DFT results

crystal & case & theory & remark & result \\
\hline
gas-phase reaction Cu(hfac)2 → Cu(hfac) + hfac & hfac: hexafluoroacetylacetonato & ωB97M-V//PBE0-D3(BJ) & not checked against measurements & bond dissociation enthalpy at 298 K 304.7 kJ/mol; Gibbs energy of reaction at 298 K and 1 bar 239 kJ/mol; Gibbs energy of reaction at 500 K and 1 bar 191 kJ/mol; Gibbs energy of reaction at 700 K and 1 bar 144 kJ/mol \\
the gas-phase reaction Ge(OEt)2 → Ge(OEt) + OEt & - & CCSD(T)//PBE0-D3(BJ) & not checked against measurements & bond dissociation enthalpy at 298 K 391.9 kJ/mol \\
gas-phase reaction S(NMe2)2 → S(NMe2) + NMe2 & - & ωB97M-V//PBE0-D3(BJ) & not checked against measurements & bond dissociation enthalpy at 298 K 205.3 kJ/mol; Gibbs energy of reaction at 298 K and 1 bar 144 kJ/mol; Gibbs energy of reaction at 500 K and 1 bar 104 kJ/mol; Gibbs energy of reaction at 700 K and 1 bar 64 kJ/mol \\
gas-phase reaction ScHCl2 → ScCl2 + H & - & CCSD(T)//PBE0-D3(BJ) & not checked against measurements & bond dissociation enthalpy at 298 K 296.4 kJ/mol \\
gas-phase reaction SiCl3I → SiCl3 + I & - & r²SCAN-D4//PBE0-D3(BJ) & - & bond dissociation enthalpy at 298 K 283.7 kJ/mol \\
gas-phase reaction Fe(CO)4(py) → Fe(CO)3(py) + CO & py: pyridine & ωB97M-V//PBE0-D3(BJ) & this method missed its lab check; unsure, as CCSD(T) disagrees; a ground state's spin is unsure & bond dissociation enthalpy at 298 K 97.9 kJ/mol; Gibbs energy of reaction at 298 K and 1 bar 40 kJ/mol; Gibbs energy of reaction at 500 K and 1 bar 1 kJ/mol; Gibbs energy of reaction at 700 K and 1 bar -38 kJ/mol \\
the gas-phase reaction InBr3(NHMe2) → InBr3 + HNMe2 & - & PBE0-D3(BJ) & this method missed its lab check & bond dissociation enthalpy at 298 K 133.5 kJ/mol; reaction entropy at 298 K and 1 bar 162 J/(mol K) \\
the gas-phase reaction Ge(NH2)(NMe2)3 → Ge(NMe2)3 + NH2 & - & ωB97M(2)//PBE0-D3(BJ) & not checked against measurements & bond dissociation enthalpy at 298 K 365.9 kJ/mol \\
gas-phase reaction GeMe3(dmae) → GeMe3 + dmae & dmae: 2-dimethylaminoethoxo & ωB97M-V//PBE0-D3(BJ) & not checked against measurements & bond dissociation enthalpy at 298 K 388.8 kJ/mol; Gibbs energy of reaction at 298 K and 1 bar 330 kJ/mol; Gibbs energy of reaction at 500 K and 1 bar 288 kJ/mol; Gibbs energy of reaction at 700 K and 1 bar 247 kJ/mol \\
gas-phase reaction Cd(OH) → Cd + OH & - & PBE0-D3(BJ) & not checked against measurements & bond dissociation enthalpy at 298 K 138.4 kJ/mol; reaction entropy at 298 K and 1 bar 90 J/(mol K) \\
gas-phase reaction Mo(NtBu)2Et2 → Mo(NtBu)2Et + Et & - & ωB97M-V//PBE0-D3(BJ) & - & bond dissociation enthalpy at 298 K 256.6 kJ/mol; Gibbs energy of reaction at 298 K and 1 bar 199 kJ/mol; Gibbs energy of reaction at 500 K and 1 bar 158 kJ/mol; Gibbs energy of reaction at 700 K and 1 bar 117 kJ/mol \\
gas-phase reaction InH2(NMe2) → InH(NMe2) + H & - & r²SCAN-D4//PBE0-D3(BJ) & not checked against measurements & bond dissociation enthalpy at 298 K 290.5 kJ/mol \\
gas-phase reaction Te(NEt2)2 → Te(NEt2) + NEt2 & - & r²SCAN-D4//PBE0-D3(BJ) & not checked against measurements & bond dissociation enthalpy at 298 K 139.6 kJ/mol \\
gas-phase reaction TaCl3(NMe2)2 → TaCl2(NMe2)2 + Cl & - & r²SCAN-D4//PBE0-D3(BJ) & - & bond dissociation enthalpy at 298 K 382.7 kJ/mol \\
gas-phase reaction Ag(OtBu) → Ag + OtBu & - & ωB97M-V//PBE0-D3(BJ) & not checked against measurements & bond dissociation enthalpy at 298 K 195.4 kJ/mol; Gibbs energy of reaction at 298 K and 1 bar 159 kJ/mol; Gibbs energy of reaction at 500 K and 1 bar 132 kJ/mol; Gibbs energy of reaction at 700 K and 1 bar 106 kJ/mol \\
gas-phase reaction Zr(NMe2)4(AsH3) → Zr(NMe2)4 + AsH3 & - & ωB97M(2)//PBE0-D3(BJ) & not checked against measurements; a ligand is only loosely held & bond dissociation enthalpy at 298 K 13.0 kJ/mol \\
gas-phase reaction AsCl2Br → AsCl2 + Br & - & ωB97M-V//PBE0-D3(BJ) & - & bond dissociation enthalpy at 298 K 238.4 kJ/mol; Gibbs energy of reaction at 298 K and 1 bar 200 kJ/mol; Gibbs energy of reaction at 500 K and 1 bar 174 kJ/mol; Gibbs energy of reaction at 700 K and 1 bar 148 kJ/mol \\
gas-phase reaction Zr(NH2)(OMe)3 → Zr(NH2)(OMe)2 + OMe & - & r²SCAN-D4//PBE0-D3(BJ) & not checked against measurements & bond dissociation enthalpy at 298 K 442.3 kJ/mol \\
gas-phase reaction LaCp2(CF3) → LaCp2 + CF3 & - & ωB97M-V//PBE0-D3(BJ) & not checked against measurements & bond dissociation enthalpy at 298 K 358.0 kJ/mol; Gibbs energy of reaction at 298 K and 1 bar 312 kJ/mol; Gibbs energy of reaction at 500 K and 1 bar 279 kJ/mol; Gibbs energy of reaction at 700 K and 1 bar 246 kJ/mol \\
gas-phase reaction In(NMe2)3 → In(NMe2)2 + NMe2 & - & CCSD(T)//PBE0-D3(BJ) & not checked against measurements; the program warned about an electronic state & bond dissociation enthalpy at 298 K 234.0 kJ/mol \\
gas-phase reaction InCl3(OMe2) → InCl3 + Me2O & - & PBE0-D3(BJ) & this method missed its lab check & bond dissociation enthalpy at 298 K 91.7 kJ/mol; reaction entropy at 298 K and 1 bar 146 J/(mol K) \\
gas-phase reaction Sb(iPr)3 → Sb(iPr)2 + iPr & - & PBE0-D3(BJ) & - & bond dissociation enthalpy at 298 K 208.3 kJ/mol; reaction entropy at 298 K and 1 bar 203 J/(mol K) \\
gas-phase reaction ZrCl(NMe2)3 → ZrCl(NMe2)2 + NMe2 & - & ωB97M(2)//PBE0-D3(BJ) & not checked against measurements & bond dissociation enthalpy at 298 K 382.1 kJ/mol \\
the gas-phase reaction YCp3(C2H4) → YCp3 + C2H4 & - & ωB97M-V//PBE0-D3(BJ) & not checked against measurements & bond dissociation enthalpy at 298 K 20.5 kJ/mol; Gibbs energy of reaction at 298 K and 1 bar -19 kJ/mol; Gibbs energy of reaction at 500 K and 1 bar -46 kJ/mol; Gibbs energy of reaction at 700 K and 1 bar -72 kJ/mol \\
the gas-phase reaction MoF3Cl2 → MoF3Cl + Cl & - & PBE0-D3(BJ) & - & bond dissociation enthalpy at 298 K 241.1 kJ/mol; reaction entropy at 298 K and 1 bar 140 J/(mol K) \\
gas-phase reaction SeMe(OEt) → SeMe + OEt & - & r²SCAN-D4//PBE0-D3(BJ) & not checked against measurements & bond dissociation enthalpy at 298 K 202.6 kJ/mol \\
gas-phase reaction GaF → Ga + F & - & CCSD(T)//PBE0-D3(BJ) & not checked against measurements & bond dissociation enthalpy at 298 K 575.9 kJ/mol \\
gas-phase reaction GeH3(OSiMe3) → GeH3 + OSiMe3 & - & ωB97M(2)//PBE0-D3(BJ) & not checked against measurements & bond dissociation enthalpy at 298 K 437.9 kJ/mol \\
gas-phase reaction SiH2F2 → SiHF2 + H & - & r²SCAN-D4//PBE0-D3(BJ) & - & bond dissociation enthalpy at 298 K 382.0 kJ/mol \\
the gas-phase reaction Ta(OtBu)5 → Ta(OtBu)4 + OtBu & - & PBE0-D3(BJ) & not checked against measurements & bond dissociation enthalpy at 298 K 400.5 kJ/mol; reaction entropy at 298 K and 1 bar 240 J/(mol K) \\
the gas-phase reaction SnCl2(NMe2)2 → SnCl(NMe2)2 + Cl & - & ωB97M-V//PBE0-D3(BJ) & - & bond dissociation enthalpy at 298 K 364.5 kJ/mol; Gibbs energy of reaction at 298 K and 1 bar 320 kJ/mol; Gibbs energy of reaction at 500 K and 1 bar 288 kJ/mol; Gibbs energy of reaction at 700 K and 1 bar 257 kJ/mol \\
gas-phase reaction TaCl2(OH)3 → TaCl2(OH)2 + OH & - & PBE0-D3(BJ) & not checked against measurements & bond dissociation enthalpy at 298 K 440.5 kJ/mol; reaction entropy at 298 K and 1 bar 154 J/(mol K) \\